When ScAl3Se4Te2 [C2] is calculated with HSE06, the calculated bandgap energy is 1.15 eV.
When a silicon substitutional on gallium in LiIrGa$_2$ [#225] (on 1 of 16 sublattice sites) is calculated with vdW-DF-C09, the density of states N(E) averaged over approximately E$_F$ ± 0.4 eV is 0.402 states/eV per atom.
We ran PBEsol on TiNbMo [#156] and found that its bulk modulus K is 185 GPa.
We ran LC-ωPBE on an arsenic substitutional on tellurium in MgCd$_2$HgTe$_4$ [#82] (on 1 of 16 sublattice sites) (remark: doubtful) and found that its calculated maximum gap around the Fermi energy is 4.265 eV, its calculated E$_{gap}$ (HOMO-LUMO) is 4.265 eV and its net spin magnetization integrated over the cell is 1 Bohr magnetons.
We ran PET-OMat-S (machine-learned potential) on the (10$\bar{1}$0) CaIr$_2$RhAl$_4$ surface [#166] (t$_{film}$ = 3.6 Å) and found that its surface energy γ is 1.62 J/m².
When IrMoO5 [Amm2] is calculated with LDA (remark: doubtful), the density of states N(E) averaged over approximately E$_F$ ± 0.4 eV is 0.372 states/eV per atom.
When a bismuth substitutional on iron in double perovskite Ba$_2$FeWO$_6$ [#225] (on 1 of 4 sublattice sites) is calculated with HSE06, the density of states N(E) averaged over approximately E$_F$ ± 0.4 eV is 0.082 states/eV per atom, the near-E$_F$ spin polarization is -94.50 %, the net spin magnetization integrated over the cell is 11 Bohr magnetons and the highest spin moment of any atom is 3.611 Bohr magnetons.
When the (110) HfTa$_3$WC$_5$ surface [#107] (t$_{film}$ = 4.5 Å) is calculated with PBEsol, the surface energy γ is 1.87 J/m².
We ran PBEsol+D3(BJ) on the (100) AgIBr$_2$ surface [#12] (t$_{film}$ = 7.4 Å) and found that its ionization potential is 5.56 eV.
When LaHfRh$_2$ [#123] is calculated with TM (remark: doubtful: it includes the strain energy of another functional's geometry), the formation energy is -0.70 eV per atom.
When MgZrPdIn [F-43m] is calculated with PBEsol+DMFT, the highest long-lived on-site d-electron moment in the paramagnetic (PM) phase is 0.006 Bohr magnetons, the largest instantaneous d-electron local moment is 0.713 Bohr magnetons and the quasiparticle mass renormalization is 1.007.
We ran vdW-DF-cx on Sn substituting for Sb (next to 1 Au, 2 Pt and 1 Sb) in Pt3AuSb8 [R-3] (1 in 16) (remark: doubtful: it includes the strain energy of another functional's geometry) and found that its energy of substitution is -0.15 eV.
When the neutral copper vacancy (8-fold site) in MgLa$_2$Cu$_3$Zn$_4$ [#115] (30-atom cell, chemical potentials of the pure elements) is calculated with LDA (remark: doubtful: it includes the strain energy of another functional's geometry), the E$_{form}$ is 0.70 eV.
We ran MACE-MPA-0 (machine-learned potential) on FeCoPtNi [#160] (remark: doubtful: the cell is unstable against strain in DFT) and found that its bulk modulus K is 190 GPa.
When a tungsten substitutional on molybdenum (next to 6 Mo and 2 Ta) in TaMo$_8$ [#139] (on 1 of 24 sublattice sites) is calculated with r2SCAN, the length of lattice vector a is 9.502 Å, the unit-cell edge length c is 3.167 Å, the average distance from the dopant site to its 8 nearest neighbors is 2.742 Å and the volume change per atom is 0.056 %.
When the neutral boron vacancy in AlBNP [#160] (64-atom supercell) is calculated with HSE06+D3(BJ), the calculated E$_{gap}$ (HOMO-LUMO) is 0.000 eV.